Computed values

a-Sc₂O₃, reaction Sc-O + H2O → Sc-OH + H-O of one molecule with one Sc-O bond, at one 2.31 Å bond picked as typical, with the attacked Sc bonded to 7 O, and the leaving O to 4 Sc at angles of 90°, 100° and 132° to the bond, before the molecule comes by r2SCAN+rVV10 (remark: a learned potential made the glass) => QTAIM charge of the attacked Sc center 2.07 e, partial charge (Bader) on the leaving O -1.41 e